Calculated properties

Co2ZrSi2 (cobalt zirconium silicide) in #69
functional: r2SCAN
DOS within ~0.4 eV of EF: 0.493 states/eV per atom

Ca-In-Sn compound CaInSn4 in #12
functional: r2SCAN
remark: doubtful: it relaxed to a cell whose proportions differ from the given one's by over 8%
DOS within ~0.4 eV of EF: 0.416 states/eV per atom
Γ-point frequency of the computational cell's topmost phonon branch: 160.9 1/cm